Simulation summary

| crystal | system | functional | remark | result |
|---|---|---|---|---|
| five-coordinate site of ScF₃(100) | ligand transfer F* + HI → I* + HF, which hands I to a top Sc atom (originally bonded to 5 F), 1.62 nm^2 surface supercell | RPBE//r²SCAN+rVV10 | not checked against measurements | energy of the deepest minimum found relative to the separated reactants -0.41 eV; ΔE from the most strongly bound state found to the isolated products 0.77 eV |
| fluorinated monoclinic HfO2(-111), with 18.3 F per nm² | ligand transfer F* + Ga(CH3)3 → CH3* + GaF(CH3)2, which hands CH3 to a top Hf atom (originally bonded to 5 F and 3 O), 1.31 nm² cell | r²SCAN+rVV10 | not checked against measurements; the starting site has a lower form; the surface is metastable, as it has a lower form | energy of the deepest minimum found relative to the separated reactants -0.99 eV; ΔE from the most strongly bound state found to the isolated products 1.99 eV |
| bixbyite-structure In₂O₃(111) fluorinated to 3.4 F per nm² | ligand transfer F* + Hacac → acac* + HF, which hands acac to a top In atom (originally bonded to 3 O and 3 F), 1.78 nm^2 surface supercell | RPBE//r²SCAN+rVV10 | not checked against measurements | energy of the deepest minimum found relative to the separated reactants 0.14 eV |
| amorphous AlF3 | ligand transfer F* + Zn(C2H5)2 → C2H5* + ZnF(C2H5), which hands C2H5 to a top Al atom (originally bonded to 5 F), 1.39 nm² cell | ωB97M-V//r²SCAN+rVV10 | not checked against measurements; one site of one small amorphous model | energy of the deepest minimum found relative to the separated reactants -1.49 eV; ΔE from the most strongly bound state found to the isolated products 2.14 eV |